Formula  Space group  Case  Method  Remark  Result  observed
trigonal ordered W₀.₅Mo₀.₅SeTe  P3m1  -  PBE+D3(BJ)  -  mh* (harmonic average over directions) 1.039 m₀  -
monoclinic ordered Ba₀.₅Sr₀.₅Hf₀.₅Zr₀.₅O₃  P2/m  under 6 GPa  r²SCAN  -  mh* (harmonic average over directions) 1.249 m₀  -
Li2TaSbN4  C2/m  -  LDA  doubtful  mh* (harmonic average over directions) 1.280 m₀  -
tetragonal LiSbHf₂O₆  I-42m  under 4 GPa  PBE  -  mh* (harmonic average over directions) 1.238 m₀  -
monoclinic MgTiO₃  C2/m  -  LDA  -  mh* (harmonic average over directions) 2.439 m₀  -
orthorhombic Li₂SiO₃  Cmc2₁  under biaxial strain of -1.2% in the (001) plane  rev-vdW-DF2  -  mh* (harmonic average over directions) 2.642 m₀; elastic strain energy 1.429 meV atom⁻¹; average in-plane stress (tensile positive) -1.956 GPa  -
10H-SiC  P3m1  uniaxial [0001] strain of +1%  PBEsol  -  mh* (harmonic average over directions) 0.716 m₀; elastic strain energy 1.614 meV atom⁻¹; axial stress under uniaxial loading (tensile positive) 5.261 GPa  unstrained SiC (alpha, wurtzite, P63mc): hole mass 1 m_e (300 K)
3R-InCuO₂  -  under 1.5 GPa  r²SCAN  doubtful  mh* (harmonic average over directions) 3.178 m₀  -